Simulation summary

| Crystal | Space group | Theory | Bulk modulus [GPa] |
|---|---|---|---|
| iridarsenite (IrAs₂) | P2₁/c | r²SCAN | 168 |
| Mn₆Fe₇ | P1̄ | r²SCAN | 96 |
| CuIn₂AsTe₂ | Cc | r2SCAN+rVV10 | 53 |
| Zr6Zn23Si | Fm-3m | r²SCAN | 114 |
| Eu₃Pt₁₃B₂ | P6/mmm | r2SCAN+rVV10 | 192 |
| Zr₅InBi₃ | P6₃/mcm | r²SCAN | 103 |
| ScHf₂N₂ | Immm | r²SCAN | 178 |
| La3NiGa | C2/m | r²SCAN | 45 |
| RbMo₃Te₃ | P6₃/m | r2SCAN+rVV10 | 34 |
| HfRhBi | F-43m | r²SCAN | 139 |
| Sc₅AsSe₄ | I4/m | r2SCAN+rVV10 | 90 |
| FeGe₃ | P1̄ | r²SCAN | 79 |
| Ba6CeO8 | Fm-3m | r²SCAN | 74 |
| Mg₂In₂Se₅ | P3̄m1 | r2SCAN+rVV10 | 38 |
| Hf₆CO₂ | P3̄1m | r²SCAN | 179 |
| Zr2ZnIn3 | Cmmm | r²SCAN | 95 |